SevenNet-0 (machine-learned potential) run on CoMnTi (Imma) finished: energy of formation = -0.32 eV per atom
PBE+D3(BJ) run on SnReS3Se (P3m1) finished: energy of formation = -0.21 eV per atom
DFT (PBEsol) run on Ni3Co2Fe5 (P2/m), -2% uniaxial strain along [010] finished: net moment = 1.71 μB per atom
PET-OMAD-S (machine-learned potential) run on Cd2Hg2SeTe3 (Cm) finished: volume = 32.9 Å³ per atom
DFT (PBEsol) run on V3TiO8 (Cm) finished: volume = 11.3 Å³ per atom
r2SCAN+rVV10 run on ordered Sn0.625Ge0.375O (Cm) finished: hole mass (harmonic mean over directions) = 1.095 m_e
DFT (PBE) run on ordered K0.5Li0.5HTe (Pm), +1.6% uniaxial strain along [001] finished: hole mass (harmonic mean over directions) = 0.818 m_e, energy relative to the unstrained cell = 0.271 meV/atom, uniaxial stress, positive in tension = 0.232 GPa
Tersoff (force field) run on ordered Ge0.625Si0.375 (P3m1), +2.4% biaxial strain in the (0001) plane finished: energy relative to the unstrained cell = 14.60 meV/atom, mean in-plane stress, positive in tension = 4.344 GPa
DFT-LDA run on PbSe, isolated sheet, +1% uniaxial strain in its plane, at right angles to a shortest lattice vector finished: mean electron mass = 0.11 electron masses
HSE06@PBE run on SiGe2N4 (P21/m), +3% biaxial strain in the (010) plane, other dimensions held finished: calculated band gap = 3.60 eV
DFT (PBEsol) run on BiInSb2 (P-4m2) finished: density = 6.028 g/cm³, mean distance to the nearest neighbour = 2.893 Å, lattice constant a = 4.763 Å, lattice constant c = 6.888 Å, mean distance from the Bi site to its 4 nearest neighbours = 3.039 Å
LDA+SOC run on Cu3Au-type Cu3Pt (remark: doubtful) finished: density of states at the Fermi level = 0.474 states/eV per atom, mean Fermi velocity = 5.450 10⁵ m/s